Cs<sub>2</sub>VOF<sub>5</sub> (space group I4mm) by HSE => calculated band gap 4.95 eV
LuYSb<sub>2</sub> (space group P4/mmm) by r2SCAN+rVV10 => volume 28.6 Å³ per atom